crystal & case & theory & remark & ΔE_B(O 1s, initial state) with respect to the pristine-film O average [eV] & initial-state contribution to the O 1s binding energy shift, referenced to the same atom with no defect present [eV] \\
\hline
amorphous 1:3:2 indium-gallium-zinc oxide & O atom (bonded to 1 In and 2 Ga; 3.89 Å from the defect) at an O vacancy holding one H (charge -1; as H on metal; the missing O was bonded to 2 Ga and 1 Zn; nearest metals Ga at 1.6 Å, Zn at 1.7 Å, Ga at 1.9 Å, Ga at 2.9 Å and Zn at 3.4 Å) & r²SCAN & not checked against measurements; a learned potential made the glass; it may ionize in a larger cell; metals trap two of the electrons, and in HSE06 such forms are almost never as stable as charge +1; without the cell's charged background, about 0.2 eV higher per unit of positive charge; with the core hole its sign may differ & 0.03 & -0.04 \\